Ca₅Ni₉As₇ [P6̄] | PBE | net spin moment 0.0 Bohr magnetons per atom
ilmenite-type MnNiO₃, uniaxial strain ∥ [11̄00]: +1.5% | PBE (remark: not the ground state) | net spin moment 1.0 Bohr magnetons per atom; vs lab value: unstrained MnNiO3 (R-3): saturation moment per atom 0.088 μB (298 K, room temperature, not ground state)
Ni₃TeO₆ [R3] | B3LYP | net spin moment 0.2 Bohr magnetons per atom
γ-Ni, magnetic moments reversed on every other (111) plane | PW91 | net spin moment 0.0 Bohr magnetons per atom; vs lab value: Ni (Fm-3m): saturation moment per atom 0.6 μB (bulk)
MnTeO₃ [Pnma] | PBE+U | net spin moment 0.0 Bohr magnetons per atom
SbMnO₃ [P6₃/mmc] | PBE | net spin moment 0.8 Bohr magnetons per atom
Li₃V₂SbO₆ [C2/m] | r²SCAN | net spin moment 0.3 Bohr magnetons per atom
Sr₂HfMnO₆ [P4/mmm], uniaxial strain ∥ [100]: +1.5% | PBEsol (remark: not the ground state) | net spin moment 0.3 Bohr magnetons per atom
Y₃Mn₁₃C₂ [P6/mmm] | PBE | net spin moment 0.6 Bohr magnetons per atom
Sb₂IrCoO₆ [P4mm] | LDA | net spin moment 0.3 Bohr magnetons per atom
AgCrO2 [C2/m], -2% biaxial strain in the (100) plane | optB88-vdW | net spin moment 0.0 Bohr magnetons per atom
Sb₂Sr₂MgFe₂O₈ [I4/mmm] | optB88-vdW | net spin moment 0.4 Bohr magnetons per atom
MgFeO₂ [R3̄m], uniaxial strain ∥ [11̄00]: +2% | LDA | net spin moment 1.0 Bohr magnetons per atom
Eu2CdZn [P4/mmm], at 2 GPa | RPBE | net spin moment 3.6 Bohr magnetons per atom
LiFe₆Ga₄ [R3̄m], (0001) in-plane biaxial strain of -4.5% | WC | net spin moment 1.0 Bohr magnetons per atom
CoCu3 [P-6m2] | rSCAN | net spin moment 0.5 Bohr magnetons per atom